Simulation summary

CsLaZnTe3 (Cmcm)
functional: r2SCAN's bands fitted to HSE06's (with spin-orbit coupling)
Eg of the adopted band structure in HSE06 with spin-orbit interaction: 2.04 eV

HgPd4Te3 (Imm2)
functional: r2SCAN meta-GGA
calculated band gap Eg: 0.00 eV